[PBE+D3(BJ)] SbVC2 (space group R3m, rhombohedral), two-dimensional crystal, 2 monolayers (remark: doubtful): electron affinity = 5.4 eV